First-principles data

crystal  symmetry  system  theory  remark  result
trigonal Te  P3121  interstitial H  DD-RSH-CAM  a charge may not be stable; a further charge may be stable; this method missed its lab check  highest stable charge 1 e; lowest stable charge -1 e
orthorhombic SrPtIn intermetallic  Pnma  r2SCAN cell and atomic positions, with c > a > b  LAK  -  ballistic conductance per area (across the (111) plane) 0.454 ×10¹⁵ S/m²
rutile TiO2 with 2 Al for Ti and 1 O vacancy in 16 formula units  -  lowest arrangement found, (100) film at +1% biaxial strain, space group P1  r²SCAN+rVV10  not checked against measurements; the rutile cell can't hold a distortion that may lower it  share of O in the valence band edge 0.98; share of Ti in the conduction band edge 0.95; share of O in the conduction band edge 0.05
thermal atomic layer deposition of RhSi from Rh(CH2CHCH2)(CO)2 and then SiH4 on the silicon-terminated RhSi(011) surface (MnP structure, b < a < c)  -  doses: 10 Pa for 2 s then 100 Pa for 10 s, with 5 s purges  a mean-field microkinetic model on r²SCAN+rVV10//rev-vdW-DF2 (worse than guessing on published processes)  this model missed its lab check; growth from the precursor alone may be false; the model has no sink for the precursor's carbon, so any that stays limits growth; no growth of RhSi, with solid C favoured; that may be false, as this functional puts deposition too far uphill  net Rh growth per cycle (200 °C) 0.0059 atoms/nm²; net Si growth per cycle (200 °C) 0.0079 atoms/nm²
reaction H2* + F* → HF* + H* on Mo(111)  -  -  r²SCAN+rVV10//rev-vdW-DF2  the same calculation in rev-vdW-DF2 missed its lab check; only an estimate, as no saddle converged  activation barrier from the separately adsorbed reactants 0.57 eV
the gas-phase reaction RuCp2 + Si(OH)3(Si(OH)3) → Ru(Si(OH)3)Cp + Si(OH)3(cyclo[CHCHCHCHCH])  -  second reactant: a molecular model of an oxygen vacancy, which is an Si-Si bond; surface modeled: silica  transition-state theory with Eckart tunneling on PBE0-D3(BJ)//ωB97X-D3(BJ)  not checked against measurements; in ωB97M-V at 300 °C it's limited by the products' separation, so only an upper bound; the new group bends back onto the metal, which a surface may not allow  log10 of the rate constant in cm³ molecule⁻¹ s⁻¹ (100 °C, high-pressure limit) -47.1; log10 of the rate constant in cm³ molecule⁻¹ s⁻¹ (200 °C, high-pressure limit) -38.7; log10 of the rate constant in cm³ molecule⁻¹ s⁻¹ (300 °C, high-pressure limit) -33.2; log10 of the rate constant in cm³ molecule⁻¹ s⁻¹ (400 °C, high-pressure limit) -29.4
amorphous SiO2 with 4.1 OH per nm²  -  HfI4 adsorbed on a full inhibitor layer of acetic acid (bound by AcOH + OH* → C2H3O2* + H2O; 3.4 per nm²), 1.45 nm² cell  r²SCAN+rVV10  not checked against measurements; one patch of a glass that a learned potential made; the slab has a lower form  molecular adsorption energy (negative if bound) -1.51 eV
gas-phase dissociative electron attachment e⁻ + AlCl2(OSiMe3) → AlCl2 + OSiMe3⁻  -  -  ωB97M-V//ωB97X-D3(BJ)  not checked against measurements  thermochemical threshold energy at 0 K 2.85 eV